crystal & space group & method & result \\
\hline
monoclinic Rb$_4$HI$_2$Cl & P2/m, #10 & r2SCAN+rVV10 & electron DOS mass m$_{de}$ 1.0 m0; conduction-band effective DOS at 300 K 2.5e+19 cm^-3; energy offset of the second conduction band from the first 0.50 eV; effective mass of holes 11 m0; m*$_{DOS}$,h 9.3 m0; effective valence band density of states (300 K) 7.1e+20 cm^-3 \\
monoclinic rubidium ozonide & P2$_1$/c, #14 & r²SCAN & electron DOS mass m$_{de}$ 20 m0; conduction-band effective DOS at 300 K 2.3e+21 cm^-3; splitting between the lowest CB and the next like-spin CB 0.00 eV; effective mass of holes 13 m0; m*$_{DOS}$,h 14 m0; effective valence band density of states (300 K) 1.3e+21 cm^-3 \\
trigonal MgLaCsBr$_6$ & P$\bar{3}$1c, #163 & r2SCAN+rVV10 & electron DOS mass m$_{de}$ 45 m0; conduction-band effective DOS at 300 K 7.6e+21 cm^-3; energy offset of the second conduction band from the first 0.00 eV; effective mass of holes 6.9 m0; m*$_{DOS}$,h 14 m0; effective valence band density of states (300 K) 1.3e+21 cm^-3 \\
monoclinic UCsBS$_4$ & P2$_1$/m, #11 & r²SCAN & electron DOS mass m$_{de}$ 3.6 m0; conduction-band effective DOS at 300 K 1.7e+20 cm^-3; splitting between the lowest CB and the next like-spin CB 0.06 eV; E$_{CBM}$(opposite spin) − E$_{CBM}$ 0.85 eV; effective mass of holes 11 m0; m*$_{DOS}$,h 12 m0 \\
monoclinic In$_2$Au$_2$SeS$_3$ & C2, #5 & r2SCAN+rVV10 & electron DOS mass m$_{de}$ 0.25 m0; conduction-band effective DOS at 300 K 3.1e+18 cm^-3; energy offset of the second conduction band from the first 1.29 eV; effective mass of holes 1.8 m0; m*$_{DOS}$,h 6.3 m0; effective valence band density of states (300 K) 4e+20 cm^-3 \\
monoclinic HgCs$_2$H$_2$Br$_6$ & C2/m, #12 & r2SCAN+rVV10 & electron DOS mass m$_{de}$ 0.50 m0; conduction-band effective DOS at 300 K 8.8e+18 cm^-3; energy offset of the second conduction band from the first 1.90 eV; effective mass of holes 1.6 m0; m*$_{DOS}$,h 2.9 m0; effective valence band density of states (300 K) 1.2e+20 cm^-3 \\
rhombohedral LiK$_3$Rb$_4$Br$_8$ & R$\bar{3}$m, #166 & r2SCAN+rVV10 & electron DOS mass m$_{de}$ 0.39 m0; conduction-band effective DOS at 300 K 6.1e+18 cm^-3; energy offset of the second conduction band from the first 1.12 eV; effective mass of holes 3.3 m0; m*$_{DOS}$,h 5.1 m0; effective valence band density of states (300 K) 2.9e+20 cm^-3 \\
γ-lithium beryllium silicate & - & r²SCAN & electron DOS mass m$_{de}$ 0.58 m0; conduction-band effective DOS at 300 K 1.1e+19 cm^-3; energy offset of the second conduction band from the first 2.67 eV; effective mass of holes 2.7 m0; m*$_{DOS}$,h 2.6 m0; effective valence band density of states (300 K) 1e+20 cm^-3 \\
orthorhombic aluminum monosulfide & Imm2, #44 & r²SCAN & electron DOS mass m$_{de}$ 0.82 m0; conduction-band effective DOS at 300 K 1.9e+19 cm^-3; energy offset of the second conduction band from the first 2.38 eV; effective mass of holes 1.1 m0; m*$_{DOS}$,h 3.2 m0; effective valence band density of states (300 K) 1.4e+20 cm^-3 \\
BiInF6 & R-3 & r²SCAN & electron DOS mass m$_{de}$ 0.88 m0; conduction-band effective DOS at 300 K 2.1e+19 cm^-3; energy offset of the second conduction band from the first 1.78 eV; effective mass of holes 1.8 m0; m*$_{DOS}$,h 4.8 m0; effective valence band density of states (300 K) 2.6e+20 cm^-3 \\
tetragonal Li$_2$Cs$_3$Br$_3$Cl$_2$ & I4/mmm, #139 & r2SCAN+rVV10 & electron DOS mass m$_{de}$ 0.40 m0; conduction-band effective DOS at 300 K 6.3e+18 cm^-3; energy offset of the second conduction band from the first 0.25 eV; effective mass of holes 2.1 m0; m*$_{DOS}$,h 9.0 m0; effective valence band density of states (300 K) 6.8e+20 cm^-3 \\
monoclinic Er$_2$DyNa$_3$S$_6$ & C2/m, #12 & r²SCAN & electron DOS mass m$_{de}$ 1.4 m0; conduction-band effective DOS at 300 K 4.1e+19 cm^-3; energy offset of the second conduction band from the first 0.44 eV; effective mass of holes 0.97 m0; m*$_{DOS}$,h 1.9 m0; effective valence band density of states (300 K) 6.6e+19 cm^-3 \\
tetragonal MgCu$_2$SiSe$_4$ & I$\bar{4}$2m, #121 & r²SCAN & electron DOS mass m$_{de}$ 0.17 m0; conduction-band effective DOS at 300 K 1.7e+18 cm^-3; energy offset of the second conduction band from the first 0.70 eV; effective mass of holes 0.91 m0; m*$_{DOS}$,h 1.7 m0; effective valence band density of states (300 K) 5.5e+19 cm^-3 \\
monoclinic NiAgF$_6$ & P2$_1$/c, #14 & r2SCAN+U & electron DOS mass m$_{de}$ 8.1 m0; conduction-band effective DOS at 300 K 5.7e+20 cm^-3; splitting between the lowest CB and the next like-spin CB 0.01 eV; effective mass of holes 1.3 m0; m*$_{DOS}$,h 1.8 m0; effective valence band density of states (300 K) 6.1e+19 cm^-3 \\
rhombohedral Pb$_2$AgNaCl$_6$ & R3, #146 & r2SCAN+rVV10 & electron DOS mass m$_{de}$ 9.6 m0; conduction-band effective DOS at 300 K 7.5e+20 cm^-3; energy offset of the second conduction band from the first 0.02 eV; effective mass of holes 13 m0; m*$_{DOS}$,h 16 m0; effective valence band density of states (300 K) 1.6e+21 cm^-3 \\
rhombohedral VNa$_3$K$_3$Br$_8$ & R$\bar{3}$m, #166 & r2SCAN+U+rVV10 & electron DOS mass m$_{de}$ 2.0 m0; conduction-band effective DOS at 300 K 7.1e+19 cm^-3; splitting between the lowest CB and the next like-spin CB 0.21 eV; E$_{CBM}$(opposite spin) − E$_{CBM}$ 0.34 eV; effective mass of holes 27 m0; m*$_{DOS}$,h 15 m0 \\
monoclinic TiZnGd$_2$O$_6$ & P2$_1$/c, #14 & r²SCAN & electron DOS mass m$_{de}$ 3.0 m0; conduction-band effective DOS at 300 K 1.3e+20 cm^-3; splitting between the lowest CB and the next like-spin CB 0.04 eV; effective mass of holes 3.2 m0; m*$_{DOS}$,h 8.6 m0; effective valence band density of states (300 K) 6.4e+20 cm^-3 \\
rhombohedral ScBi$_3$O$_6$ & R$\bar{3}$, #148 & r²SCAN & electron DOS mass m$_{de}$ 1.3 m0; conduction-band effective DOS at 300 K 3.7e+19 cm^-3; energy offset of the second conduction band from the first 0.43 eV; effective mass of holes 1.7 m0; m*$_{DOS}$,h 3.5 m0; effective valence band density of states (300 K) 1.6e+20 cm^-3 \\
NiP2O7 & P21 & r2SCAN+U & electron DOS mass m$_{de}$ 1.8 m0; conduction-band effective DOS at 300 K 6e+19 cm^-3; energy offset of the second conduction band from the first 0.28 eV; effective mass of holes 8.4 m0; m*$_{DOS}$,h 15 m0; effective valence band density of states (300 K) 1.5e+21 cm^-3 \\
monoclinic SnTi$_3$O$_7$ & P2$_1$/m, #11 & r²SCAN & electron DOS mass m$_{de}$ 5.8 m0; conduction-band effective DOS at 300 K 3.5e+20 cm^-3; energy offset of the second conduction band from the first 0.02 eV; effective mass of holes 3.0 m0; m*$_{DOS}$,h 6.6 m0; effective valence band density of states (300 K) 4.2e+20 cm^-3 \\
monoclinic As$_2$Se$_2$S & C2/m, #12 & r2SCAN+rVV10 & electron DOS mass m$_{de}$ 0.59 m0; conduction-band effective DOS at 300 K 1.1e+19 cm^-3; energy offset of the second conduction band from the first 0.07 eV; effective mass of holes 0.56 m0; m*$_{DOS}$,h 1.2 m0; effective valence band density of states (300 K) 3.3e+19 cm^-3 \\
triclinic PdKH$_2$Cl$_8$ & P$\bar{1}$, #2 & r2SCAN+rVV10 & electron DOS mass m$_{de}$ 7.8 m0; conduction-band effective DOS at 300 K 5.4e+20 cm^-3; splitting between the lowest CB and the next like-spin CB 0.84 eV; E$_{CBM}$(opposite spin) − E$_{CBM}$ 0.69 eV; effective mass of holes 4.4 m0; m*$_{DOS}$,h 3.9 m0 \\
monoclinic C$_{10}$H$_9$BrO$_3$ & P2$_1$, #4 & r2SCAN+rVV10 & electron DOS mass m$_{de}$ 1.8 m0; conduction-band effective DOS at 300 K 5.9e+19 cm^-3; energy offset of the second conduction band from the first 0.23 eV; effective mass of holes 8.0 m0; m*$_{DOS}$,h 8.6 m0; effective valence band density of states (300 K) 6.4e+20 cm^-3 \\
K2Ca2NpO6 & C2/m & r²SCAN & electron DOS mass m$_{de}$ 10 m0; conduction-band effective DOS at 300 K 7.9e+20 cm^-3; splitting between the lowest CB and the next like-spin CB 0.00 eV; E$_{CBM}$(opposite spin) − E$_{CBM}$ 0.09 eV; m*$_{DOS}$,h 31 m0; effective valence band density of states (300 K) 4.4e+21 cm^-3 \\
rhombohedral Sc$_7$CoI$_{12}$ & R$\bar{3}$, #148 & r2SCAN+rVV10 & electron DOS mass m$_{de}$ 7.9 m0; conduction-band effective DOS at 300 K 5.6e+20 cm^-3; energy offset of the second conduction band from the first 0.07 eV; effective mass of holes 5.7 m0; m*$_{DOS}$,h 10 m0; effective valence band density of states (300 K) 8.1e+20 cm^-3 \\
orthorhombic NpCoTlS$_3$ & Cmcm, #63 & r²SCAN & electron DOS mass m$_{de}$ 7.2 m0; conduction-band effective DOS at 300 K 4.8e+20 cm^-3; splitting between the lowest CB and the next like-spin CB 0.00 eV; effective mass of holes 4.0 m0; m*$_{DOS}$,h 5.3 m0; effective valence band density of states (300 K) 3.1e+20 cm^-3 \\
hexagonal PdBaO$_3$ & P6$_3$cm, #185 & r²SCAN & electron DOS mass m$_{de}$ 6.4 m0; conduction-band effective DOS at 300 K 4.1e+20 cm^-3; energy offset of the second conduction band from the first 0.00 eV; effective mass of holes 4.0 m0; m*$_{DOS}$,h 8.6 m0; effective valence band density of states (300 K) 6.3e+20 cm^-3 \\
monoclinic Np$_2$YTl$_3$Se$_6$ & C2/m, #12 & r2SCAN+rVV10 & electron DOS mass m$_{de}$ 1.4 m0; conduction-band effective DOS at 300 K 4.1e+19 cm^-3; splitting between the lowest CB and the next like-spin CB 0.14 eV; E$_{CBM}$(opposite spin) − E$_{CBM}$ 0.30 eV; effective mass of holes 0.98 m0; m*$_{DOS}$,h 1.3 m0 \\
Ag2CoPdF6 & P-1 & r2SCAN+U & electron DOS mass m$_{de}$ 6.8 m0; conduction-band effective DOS at 300 K 4.4e+20 cm^-3; splitting between the lowest CB and the next like-spin CB 0.00 eV; effective mass of holes 6.3 m0; m*$_{DOS}$,h 6.2 m0; effective valence band density of states (300 K) 3.9e+20 cm^-3 \\
Na2CN2 & C2/m & r²SCAN & electron DOS mass m$_{de}$ 0.70 m0; conduction-band effective DOS at 300 K 1.5e+19 cm^-3; energy offset of the second conduction band from the first 3.00 eV; effective mass of holes 3.5 m0; m*$_{DOS}$,h 3.7 m0; effective valence band density of states (300 K) 1.8e+20 cm^-3 \\
monoclinic KH$_3$S$_2$O$_8$ & P2$_1$/c, #14 & r²SCAN & electron DOS mass m$_{de}$ 0.57 m0; conduction-band effective DOS at 300 K 1.1e+19 cm^-3; energy offset of the second conduction band from the first 0.96 eV; effective mass of holes 23 m0; m*$_{DOS}$,h 17 m0; effective valence band density of states (300 K) 1.7e+21 cm^-3 \\
Tl3MgHg2F9 & P-3m1 & r²SCAN & electron DOS mass m$_{de}$ 2.7 m0; conduction-band effective DOS at 300 K 1.1e+20 cm^-3; energy offset of the second conduction band from the first 0.67 eV; effective mass of holes 5.4 m0; m*$_{DOS}$,h 18 m0; effective valence band density of states (300 K) 1.9e+21 cm^-3 \\